We ran r²SCAN on oxygen trapped by the silicon vacancy in ZrSi₂ in #63 (most stable of the nonequivalent Si vacancy sites, O with 1 Si and 2 Zr neighbors) (remark: not checked against measurements) and found that its ZPE-uncorrected E_bind(O_i–vacancy) with attraction taken as positive is 1.10 eV and its interstitial O–vacancy binding energy including zero-point energy (positive = attractive) is 1.12 eV.